DFT results

RPBE run on hafnium copper silicide (Hf₃Cu₄Si₄) in Immm, (121) slab finished: adsorption energy of whole H2 in RPBE = -0.25 eV
RPBE run on lithium ruthenate (Li₂RuO₃) in C2/m, (101̄) slab finished: adsorption energy of whole H2 in RPBE = -0.09 eV
RPBE run on Mg-Pd-Cu compound Mg₂Pd₅Cu in Pbam, (201) slab finished: adsorption energy of whole H2 in RPBE = -0.12 eV
RPBE run on vanadium ruthenium silicide (VRu₄Si₃) in P4/mmm, (100) slab finished: adsorption energy of whole H2 in RPBE = -0.17 eV
RPBE run on FeCo3 in Fm-3m, (110) surface finished: adsorption energy of whole H2 in RPBE = -0.17 eV
RPBE run on hexagonal zirconium monoxide, (101̄1) slab finished: adsorption energy of whole H2 in RPBE = -0.30 eV
RPBE run on manganese zinc nitride (Mn₇ZnN₂) in P4/mmm, (001) slab finished: adsorption energy of whole H2 in RPBE = -0.16 eV
RPBE run on thallium holmium telluride (TlHo₃Te₂) in Immm, (103) slab finished: adsorption energy of whole H2 in RPBE = -0.11 eV
RPBE run on zirconium tantalum silicide (Zr₂Ta₃Si₄) in P2₁/c, (100) slab finished: adsorption energy of whole H2 in RPBE = -0.14 eV
RPBE run on tungsten aluminum silicide (W₂AlSi₃) in P3₁12, (0001) slab finished: adsorption energy of whole H2 in RPBE = -0.64 eV
RPBE run on Ti₂SiC in P6₃/mmc, (101̄0) slab finished: adsorption energy of whole H2 in RPBE = -0.15 eV
RPBE run on Tm-Pt-Ga compound TmPtGa₅ in P4/mmm, (112) slab finished: adsorption energy of whole H2 in RPBE = -0.08 eV